surface reaction Ta(NH2)Cl5(ads) → Ta(HCl)(NH)Cl4(ads) on N-terminated ε-TaN(10-11) by rev-vdW-DF2 (remark: the barrier may be too low, as DFT didn't follow the whole path) -> dTS(N-H), breaking bond 1.69 angstrom, Cl···H distance in the TS geometry (bond making) 1.41 angstrom, magnitude of the imaginary frequency at the transition state in the rigid-slab approximation 318 cm^-1, net Bader charge of the adsorbate at the transition state -0.80 e, ZPE correction to Ea,fwd -0.19 eV
dissociation of adsorbed NH3 into adsorbed NH2 and H on O-precovered Mo(110) (8.0 O atoms per nm²), simulation cell of 1.12 nm² in the surface plane by rev-vdW-DF2 -> dTS(N-H), breaking bond 1.39 angstrom, magnitude of the imaginary frequency at the transition state in the rigid-slab approximation 1316 cm^-1, net Bader charge of the adsorbate at the transition state -0.24 e, ZPE correction to Ea,fwd -0.17 eV
MoO(NH2)* rearrangement to Mo(NH)(OH)* over Mo/N-terminated β-Mo2N(001) by rev-vdW-DF2 (remark: a much lower path may exist) -> dTS(N-H), breaking bond 1.40 angstrom, H···O distance in the TS geometry (bond making) 1.15 angstrom, magnitude of the imaginary frequency at the transition state in the rigid-slab approximation 1116 cm^-1, net Bader charge of the adsorbate at the transition state -0.69 e, ZPE correction to Ea,fwd -0.15 eV
reaction Ti(N(CH3)2)2(NH3)* → Ti(HN(CH3)2)(N(CH3)2)(NH2)* on N/Ti-terminated TiN(100) by rev-vdW-DF2 -> dTS(N-H), breaking bond 1.23 angstrom, N···H distance in the TS geometry (bond making) 1.42 angstrom, magnitude of the imaginary frequency at the transition state in the rigid-slab approximation 1014 cm^-1, net Bader charge of the adsorbate at the transition state 0.05 e, ZPE correction to Ea,fwd -0.14 eV